1. tetragonal SnTaBa2O6 (P4/mmm): DFT-HSE06 bulk modulus B0 123 GPa
2. Yb2CN2Cl2 (C2/m): DFT-PBEsol density 6.453 g/cm³, avg. NN distance rNN 2.003 angstrom, cell length a 9.134 angstrom, lattice constant b 3.877 angstrom, lattice parameter c 6.723 angstrom, angle between the a and c axes of the conventional cell 98.87 °
3. Zr2SiGeO8 (I-4m2): DSH calculated VBM–CBM gap 7.79 eV
4. TlNiAlF6 (P312), +3.6% biaxial strain in the (0001) plane: DFT-PBEsol volume 15.8 Å³ per atom